Simulation summary

r²SCAN run on ordered Mg0.625Zn0.375O in P3m1, neutral vacancy on the Mg sublattice (site 2 of 5), 48-atom cell finished: mean radial displacement of the defect's first coordination shell (positive outward) = 0.167 Å, maximum change in position of a host atom = 0.222 Å